First-principles data

Cu1 K1 S1 Se2 Ti1 (Cmcm, #63) | r2SCAN | shear modulus μ: 28 GPa | Young's modulus: 68 GPa
WMo2 (I4/mmm) | PBEsol | shear modulus μ: 137 GPa | Young's modulus: 356 GPa
Ba2La5As4S3 (I4/mmm) | r2SCAN | shear modulus μ: 37 GPa | Young's modulus: 92 GPa
Ga1 O12 Ti3 Tl9 (Pm, #6) | r2SCAN | shear modulus μ: 13 GPa | Young's modulus: 32 GPa
Ba4 Mn3 O32 P8 Th1 (C2/m, #12) | r2SCAN+U | shear modulus μ: 36 GPa | Young's modulus: 91 GPa
Zn2(CO3)(OH)2 (P21/c) | r2SCAN | shear modulus μ: 36 GPa | Young's modulus: 95 GPa
Ag1 Ge4 Lu7 O20 (P1, #1) | r2SCAN | shear modulus μ: 52 GPa | Young's modulus: 130 GPa
Ca2Lu6Hf2Te15 (P-1) | r2SCAN | shear modulus μ: 16 GPa | Young's modulus: 39 GPa